DFT results

Crystal, Case, Method, Remark, Isotropic ¹¹⁵In hyperfine coupling [MHz], Principal ¹¹⁵In hyperfine value (smallest in size) [MHz], Principal ¹¹⁵In hyperfine value (middle in size) [MHz], Principal ¹¹⁵In hyperfine value (largest in size) [MHz]
amorphous InGaZnO4 generated with a cooling rate of 3 K/ps, "In atom (neighbours O at 2.11, 2.14, 2.16, 2.23, 2.24 and 2.42 Å; nearest metal In at 3.13 Å; 4.88 Å from the defect) at an O vacancy (charge +1; the missing O was bonded to 2 In and 1 Ga; nearest metals In at 2.0 Å, Ga at 2.0 Å, In at 2.1 Å, Ga at 3.3 Å and Zn at 3.5 Å)", DFT (r2SCAN), not checked against measurements; a learned potential made the glass; it may ionize in a larger cell; this method's Ga and In couplings were 30 to 70% too small in two measured radicals; the isotropic part lacks core polarization; this form is never the stable one in HSE06, 74.0, 73.6, 73.7, 74.8